Relaxed structures from a DFT study of the step WCl4* → WCl3* + Cl* (earlier: WCl5 dissociates at its bond to Cl) on bare Mo(110)

They can include metastable forms, forms that only their symmetry keeps from distorting, and reference structures, such as a clean host or a free molecule. Many lattices were held, and may come from another functional. Learned potentials proposed many of the starting structures, and made any amorphous part.

A slab (5 Cl, 64 Mo and 1 W atoms), relaxed in r2SCAN+rVV10 with the first 32 atoms held:
70
Lattice="10.8912 0 0 -3.6304 10.2683 0 0 0 19" pbc="T T F"
Mo 0.908 1.284 4.75
Mo 3.63 1.284 4.75
Mo 6.353 1.284 4.75
Mo 9.076 1.284 4.75
Mo 0 3.851 4.75
Mo 2.723 3.851 4.75
Mo 5.446 3.851 4.75
Mo 8.168 3.851 4.75
Mo -0.908 6.418 4.75
Mo 1.815 6.418 4.75
Mo 4.538 6.418 4.75
Mo 7.261 6.418 4.75
Mo -1.815 8.985 4.75
Mo 0.908 8.985 4.75
Mo 3.63 8.985 4.75
Mo 6.353 8.985 4.75
Mo 0 0 6.973
Mo 2.723 0 6.973
Mo 5.446 0 6.973
Mo 8.168 0 6.973
Mo -0.908 2.567 6.973
Mo 1.815 2.567 6.973
Mo 4.538 2.567 6.973
Mo 7.261 2.567 6.973
Mo -1.815 5.134 6.973
Mo 0.908 5.134 6.973
Mo 3.63 5.134 6.973
Mo 6.353 5.134 6.973
Mo -2.723 7.701 6.973
Mo 0 7.701 6.973
Mo 2.723 7.701 6.973
Mo 5.446 7.701 6.973
Mo 0.887 1.265 9.164
Mo 3.616 1.288 9.233
Mo 6.333 1.268 9.203
Mo 9.06 1.287 9.211
Mo 5.436 3.842 9.177
Mo 8.146 3.841 9.194
Mo 0.009 3.86 9.222
Mo 2.716 3.862 9.216
Mo -0.865 6.439 9.164
Mo 1.836 6.409 9.197
Mo 4.552 6.433 9.174
Mo 7.293 6.43 9.19
Mo -1.823 8.993 9.182
Mo 0.898 8.997 9.233
Mo 3.64 8.977 9.203
Mo 6.355 8.972 9.198
Mo 3.575 5.111 11.337
Mo 6.274 5.128 11.346
Mo -1.741 5.18 11.317
Mo 0.026 7.697 11.262
Mo 2.734 7.685 11.315
Mo 8.155 7.726 11.324
Mo 1.883 10.219 11.35
Mo 4.549 10.23 11.311
Mo -3.596 10.257 11.304
Mo 2.67 0.063 11.363
Mo 4.59 2.534 11.387
Mo 10.014 2.47 11.372
Mo 1.684 2.584 11.361
Mo 7.203 2.625 11.435
Mo 5.405 7.71 11.378
Mo 0.892 5.159 11.501
W 7.796 4.476 13.224
Cl 4.192 0.798 13.295
Cl 2.396 4.051 13.317
Cl 6.812 6.768 13.497
Cl 8.594 2.207 13.594
Cl -0.656 5.473 13.673

A slab (5 Cl, 64 Mo and 1 W atoms), relaxed in rev-vdW-DF2 with the first 32 atoms held:
70
Lattice="10.8912 0 0 -3.6304 10.2683 0 0 0 19" pbc="T T F"
Mo 0.908 1.284 4.75
Mo 3.63 1.284 4.75
Mo 6.353 1.284 4.75
Mo 9.076 1.284 4.75
Mo 0 3.851 4.75
Mo 2.723 3.851 4.75
Mo 5.446 3.851 4.75
Mo 8.168 3.851 4.75
Mo -0.908 6.418 4.75
Mo 1.815 6.418 4.75
Mo 4.538 6.418 4.75
Mo 7.261 6.418 4.75
Mo -1.815 8.985 4.75
Mo 0.908 8.985 4.75
Mo 3.63 8.985 4.75
Mo 6.353 8.985 4.75
Mo 0 0 6.973
Mo 2.723 0 6.973
Mo 5.446 0 6.973
Mo 8.168 0 6.973
Mo -0.908 2.567 6.973
Mo 1.815 2.567 6.973
Mo 4.538 2.567 6.973
Mo 7.261 2.567 6.973
Mo -1.815 5.134 6.973
Mo 0.908 5.134 6.973
Mo 3.63 5.134 6.973
Mo 6.353 5.134 6.973
Mo -2.723 7.701 6.973
Mo 0 7.701 6.973
Mo 2.723 7.701 6.973
Mo 5.446 7.701 6.973
Mo 0.884 1.257 9.166
Mo 3.616 1.287 9.212
Mo 6.346 1.271 9.195
Mo 9.065 1.285 9.211
Mo 0.01 3.838 9.193
Mo 5.44 3.841 9.165
Mo 8.152 3.835 9.192
Mo 2.714 3.858 9.201
Mo -0.869 6.441 9.157
Mo 1.824 6.413 9.229
Mo 4.541 6.435 9.185
Mo 7.286 6.425 9.191
Mo -1.825 8.993 9.159
Mo 0.915 8.996 9.22
Mo 3.655 8.983 9.185
Mo 6.364 8.959 9.209
Mo 4.566 2.525 11.344
Mo 1.697 2.601 11.333
Mo 3.632 5.028 11.33
Mo -1.716 5.137 11.292
Mo 6.274 5.122 11.34
Mo -0.108 7.769 11.283
Mo 1.905 10.233 11.307
Mo 4.568 10.241 11.308
Mo -3.587 10.251 11.298
Mo 2.687 0.051 11.364
Mo -0.869 2.516 11.398
Mo 7.234 2.636 11.421
Mo -2.702 7.669 11.373
Mo 2.766 7.685 11.381
Mo 5.358 7.712 11.383
Mo 0.917 5.193 11.5
W 7.851 4.52 13.222
Cl 4.231 0.808 13.274
Cl 2.308 4.039 13.319
Cl 1.173 7.108 13.29
Cl 6.807 6.794 13.479
Cl 8.568 2.243 13.615

A slab (5 Cl, 64 Mo and 1 W atoms), relaxed in PBEsol with the first 32 atoms held:
70
Lattice="10.8912 0 0 -3.6304 10.2683 0 0 0 19" pbc="T T F"
Mo 0.908 1.284 4.75
Mo 3.63 1.284 4.75
Mo 6.353 1.284 4.75
Mo 9.076 1.284 4.75
Mo 0 3.851 4.75
Mo 2.723 3.851 4.75
Mo 5.446 3.851 4.75
Mo 8.168 3.851 4.75
Mo -0.908 6.418 4.75
Mo 1.815 6.418 4.75
Mo 4.538 6.418 4.75
Mo 7.261 6.418 4.75
Mo -1.815 8.985 4.75
Mo 0.908 8.985 4.75
Mo 3.63 8.985 4.75
Mo 6.353 8.985 4.75
Mo 0 0 6.973
Mo 2.723 0 6.973
Mo 5.446 0 6.973
Mo 8.168 0 6.973
Mo -0.908 2.567 6.973
Mo 1.815 2.567 6.973
Mo 4.538 2.567 6.973
Mo 7.261 2.567 6.973
Mo -1.815 5.134 6.973
Mo 0.908 5.134 6.973
Mo 3.63 5.134 6.973
Mo 6.353 5.134 6.973
Mo -2.723 7.701 6.973
Mo 0 7.701 6.973
Mo 2.723 7.701 6.973
Mo 5.446 7.701 6.973
Mo 0.886 1.264 9.145
Mo 5.433 3.838 9.14
Mo -0.871 6.446 9.134
Mo 4.551 6.428 9.136
Mo 3.613 1.285 9.193
Mo 6.341 1.269 9.169
Mo 9.062 1.287 9.187
Mo 8.149 3.842 9.172
Mo 0.002 3.862 9.198
Mo 2.718 3.855 9.17
Mo 1.818 6.415 9.184
Mo 7.286 6.422 9.169
Mo -1.822 8.984 9.157
Mo 0.904 9.015 9.172
Mo 3.641 8.976 9.178
Mo 6.355 8.969 9.173
Mo 2.755 7.7 11.24
Mo 2.685 0.034 11.303
Mo -0.874 2.496 11.341
Mo 4.557 2.512 11.282
Mo 1.698 2.588 11.306
Mo 3.582 5.092 11.284
Mo 6.246 5.126 11.287
Mo -1.753 5.17 11.306
Mo -0.026 7.715 11.251
Mo 5.394 7.704 11.33
Mo 8.107 7.731 11.27
Mo 1.882 10.22 11.278
Mo 4.562 10.239 11.261
Mo -3.604 10.265 11.26
Mo 7.217 2.624 11.36
Mo 0.945 5.151 11.376
Cl 4.202 0.813 13.184
Cl 2.324 4.101 13.23
W 7.748 4.43 13.156
Cl -0.268 6.25 13.249
Cl 6.775 6.708 13.391
Cl 8.544 2.187 13.499
